Simulation summary

At the HSE12 level, rhombohedral InNbO3 (space group R-3) shows a calculated smallest direct gap of 1.873 eV.
According to vdW-DF-cx, In2TiO3 (space group Pnma) has a calculated smallest direct gap of 1.289 eV.
According to HISS, the (001) surface of YScInN3 (space group P4/nmm) (13.9 Å film) has a calculated smallest direct gap of 2.192 eV.
According to r2SCAN meta-GGA, the (001) surface plane of triclinic BaSiTe3 (space group P-1) (7.9 Å thick film) has a calculated smallest direct gap of 1.589 eV.
At the LAK level, LiAlTe2 (space group I-42d) shows a calculated smallest direct gap of 2.863 eV.
At the AM05 level, monoclinic ordered TlBr0.8I0.2 (space group C2/m) shows a calculated smallest direct gap of 2.251 eV.
According to AM05, the (010) surface plane of monoclinic CsMgTlTe2 (space group C2/m) (4.7 Å thick film) has a calculated smallest direct gap of 2.399 eV.
According to r2SCAN meta-GGA, triclinic CsCN4O2 (space group P-1) has a calculated smallest direct gap of 1.652 eV.